First-principles data

Calculations on YPdGa2Al4 (space group P4/mmm) with MACE-MPA-0 (machine-learned potential) yield a GH of 41.26 GPa, an aggregate Young's modulus Y (VRH) of 107.7 GPa, a c11 of 137.0 GPa, a c12 of 61.52 GPa, a c13 of 74.35 GPa and a c33 of 137.2 GPa.

With MACE-MPA-0 (machine-learned potential), we obtain for Ta3Mo4 (space group R3m) a GH of 95.52 GPa, an aggregate Young's modulus Y (VRH) of 258.1 GPa, a c11 of 408.9 GPa, a c12 of 216.7 GPa, a c13 of 242.2 GPa and a c33 of 377.9 GPa.

With MACE-MPA-0 (machine-learned potential), we obtain for MgCu2Al3 (space group P4/mmm) (remark: doubtful: it relaxed to a cell whose proportions differ from the given one's by over 8%) a GH of 21.63 GPa, an aggregate Young's modulus Y (VRH) of 59.61 GPa, a c11 of 95.09 GPa, a c12 of 67.25 GPa, a c13 of 77.13 GPa and a c33 of 107.4 GPa.

With PET-OMat-S (machine-learned potential), we obtain for Ba2TiFeO6 (space group Fm-3m) a GH of 71.09 GPa, an aggregate Young's modulus Y (VRH) of 180.7 GPa, a c11 of 198.8 GPa, a c12 of 98.04 GPa, a c44 of 89.55 GPa and a VRH Poisson's ratio of 0.271.

Calculations on Cs2Rb6Te3Se (space group Fmm2) with SevenNet-0 (machine-learned potential) yield a GH of 4.48 GPa, an aggregate Young's modulus Y (VRH) of 11.82 GPa, a highest Γ-point phonon frequency of the simulation cell of 72.48 cm-1, a mixing energy relative to CsRb3Te2 and CsRb3Se2 in the P-4m2 structure of 5.247 meV atom⁻¹, a VRH Poisson's ratio of 0.319 and a polycrystalline longitudinal sound velocity of 2.276 km/s.

Calculations on Mn2N (space group P63/mmc) with PET-OMat-S (machine-learned potential) yield a GH of 188.8 GPa, an aggregate Young's modulus Y (VRH) of 479.8 GPa, a c11 of 609.9 GPa, a c12 of 198.0 GPa, a c13 of 212.8 GPa and a c33 of 669.0 GPa.

Calculations on AgSbSe (space group C2/m) with PET-OMat-S (machine-learned potential) yield a GH of 11.25 GPa, an aggregate Young's modulus Y (VRH) of 29.88 GPa, a VRH Poisson's ratio of 0.328, a polycrystalline longitudinal sound velocity of 2.619 km/s, a transverse sound velocity vt of the polycrystalline aggregate of 1.325 km/s and a Debye temperature derived from elastic moduli of 148.0 K.

Calculations on Sc6In2O (space group Fm-3m) with PET-OMAD-S (machine-learned potential) yield a GH of 46.57 GPa, an aggregate Young's modulus Y (VRH) of 116.4 GPa, a c11 of 125.2 GPa, a c12 of 53.47 GPa, a c44 of 55.45 GPa and a VRH Poisson's ratio of 0.249.

With DFT-PBEsol, we obtain for CsScS2 (space group P63/mmc) a GH of 30.76 GPa, an aggregate Young's modulus Y (VRH) of 76.80 GPa, a c11 of 87.90 GPa, a c12 of 30.27 GPa and a c13 of 28.15 GPa.

Calculations on Nb3Mo4Cu (space group I4/mmm) with MACE-MPA-0 (machine-learned potential) yield a GH of 51.25 GPa, an aggregate Young's modulus Y (VRH) of 142.4 GPa, a c11 of 297.2 GPa, a c12 of 197.1 GPa, a c13 of 166.4 GPa and a c33 of 284.5 GPa.

Calculations on Nb2AgC (space group R-3m) with SevenNet-0 (machine-learned potential) yield a GH of 42.64 GPa, an aggregate Young's modulus Y (VRH) of 115.3 GPa, a c11 of 198.3 GPa, a c12 of 84.71 GPa, a c13 of 104.7 GPa and a c33 of 187.0 GPa.

With PET-OMat-S (machine-learned potential), we obtain for KNaIn2Si2 (space group P4mm) a GH of 11.85 GPa, an aggregate Young's modulus Y (VRH) of 30.86 GPa, a c11 of 52.32 GPa, a c12 of 24.64 GPa, a c13 of 15.86 GPa and a c33 of 29.50 GPa.